Computed values

HfVPtS₆ [P3m1] / OFR2 / net magnetic moment μ 0.1 μB/atom
RbNiPF₆ [P3] / LDA / net magnetic moment μ 0.2 μB/atom
AgFeI₄ [I4̄] / GGA-PBEsol (remark: not the ground state) / net magnetic moment μ 0.8 μB/atom
Mg₂NiO₃ [Immm], uniaxial strain ∥ [100]: -1% / PBEsol+U / net magnetic moment μ 0.0 μB/atom